crystal	symmetry	case	functional	remark	result
triclinic Si$_2$GeN$_4$	P1	substitutional Ga impurity at the Ge site (site 2 of 4), 1/4 substitution	MACE-MPA-0 (machine-learned potential)	-	substitutional energy 0.32 eV
trigonal Ti$_2$CrN$_3$	P$\bar{3}$m1	substitutional W impurity at the Cr site, 1/4 substitution	PBEsol	-	substitutional energy 0.83 eV
MoP	P-6m2	-	PBEsol	-	average DOS within approximately ±0.2 eV of the Fermi level 0.405 states/eV per atom; average electron speed at the Fermi level 6.040 10⁵ m/s
In3GaTeSe3	P3m1	Si substituting for Ga, 1 in 4	HSEsol	doubtful	net spin magnetization integrated over the cell 0.500 μ_B; highest spin moment of any atom 0.039 μ_B
Ag2Se	Cmcm	(010) surface, 3.9 Å film	PBE	doubtful: it includes the strain energy of another functional's geometry	γ$_{surf}$ 0.08 J/m²
monoclinic GaAl$_5$N$_6$	Cm	neutral antisite Ga on the Al sublattice (site 2 of 5), 36-atom simulation cell	PBE+D3(BJ)	-	calculated width of the largest electronic gap close to E$_F$ 3.779 eV; calculated gap between the highest occupied and lowest unoccupied levels 3.779 eV
tetragonal LaIrGe$_3$	I4mm	(100) face, 6.7 Å slab	r2SCAN	-	average DOS within approximately ±0.2 eV of the Fermi level 0.338 states/eV per atom
gamma-TiCu	-	(100) face, 10.9 Å slab	PBEsol	doubtful: it includes the strain energy of another functional's geometry	γ$_{surf}$ 2.28 J/m²